First-principles data

## O on N's site with added H near the interface of Si3N4 on the polar faces of GaN, interface 1 (Si3N4 on Ga-polar GaN(0001)), 1.4 Å into the GaN
TASK results
remark: one site in one model; a metastable level in HSE06; includes a wider rearrangement of the stack; the same calculation in HSE06 missed its lab check
Fermi level position above the GaN VBM where the stable charge state changes between +1 and 0: 0.12 eV

## an N vacancy with added H near the interface of Al2O3 on GaN(0001), 1.5 Å into the GaN from interface 1, the Ga face, (0001), of GaN against Al2O3
TASK results
remark: one site in one model; one charge is only metastable; includes a wider rearrangement of the stack; its depth differs with its charge; the same calculation in HSE06 missed its lab check
Fermi level position above the GaN VBM where the stable charge state changes between 0 and -1: 3.22 eV

## missing oxygen atom with 2 added hydrogen atoms near the interface of SiO2 with the polar faces of GaN, 1.4 Å inside the a-SiO2 layer, measured from interface 2 with the N-face (000-1) of GaN
HISS results
remark: one site in one model; a metastable level in HSE06; the passivant doesn't stay bonded at the defect; the defect moves or rebonds away from this site; a nearby site is lower; a lower state of another sort isn't counted; includes a wider rearrangement of the stack; the same calculation in HSE06 missed its lab check
Fermi level position above the GaN VBM where the stable charge state changes between +4 and +3: 1.39 eV

## H interstitial near where pseudomorphic Al0.5Ga0.5N meets the (0001) face of GaN, 5.3 Å from interface 1 on the GaN side, Ga-polar GaN(0001)/Al0.5Ga0.5N, bound to 1 N in the +1 charge state and 3 Ga in the -1 state
TASK results
remark: one site in one model; its depth differs with its charge; the same calculation in HSE06 missed its lab check
Fermi level position above the GaN VBM where the stable charge state changes between +1 and -1: 2.48 eV

## N vacancy with added H near the Al2SiO5/GaN(0001) interface, interface 1 (Al2SiO5 on Ga-polar GaN(0001)), 1.5 Å into the GaN
r2SCAN results
remark: one site in one model; a metastable level in HSE06; the passivant doesn't stay bonded at the defect; the same calculation in HSE06 missed its lab check
Fermi level position above the GaN VBM where the stable charge state changes between +1 and 0: 1.05 eV

## Si on Ga's site with added H near the interface of pseudomorphic Al0.25Ga0.75N on GaN(0001), 4.2 Å into the Al0.25Ga0.75N from interface 1, the Ga face, (0001), of GaN against Al0.25Ga0.75N
TASK results
remark: one site in one model; one charge is only metastable; the passivant doesn't stay bonded at the defect; its depth differs with its charge; the same calculation in HSE06 missed its lab check
Fermi level position above the GaN VBM where the stable charge state changes between +2 and +1: 3.28 eV

## H_i near the HfO2/GaN(0001) interface, z = 0.1 Å into the GaN from interface 2, GaN N face (000-1) against HfO2, coordination 1 N (q = +1) and 2 Hf (q = -1)
HSE06 results
remark: one site in one model; a metastable level; the H stays a proton, with its electrons on the stack's own atoms; this method missed its lab check
Fermi level position above the GaN VBM where the stable charge state changes between 0 and -1: 2.00 eV
conduction band minimum of GaN minus the (0/-1) charge transition level: 1.21 eV
(0/-1) charge transition level above the a-HfO2 VBM: 2.69 eV
separation between the amorphous HfO2 conduction-band edge and the 0/-1 trap level, E_C − E_t: 2.87 eV